DFT results

Task: estimate the DFT (PBEsol) result for N diffusion along the Σ3(111)[1-10] symmetric tilt GB in bcc Mo (remark: the same calculation in r2SCAN missed its lab check).
Answer: segregation energy, E_seg, with respect to the most stable bulk site in Mo (negative for attraction) -2.42 eV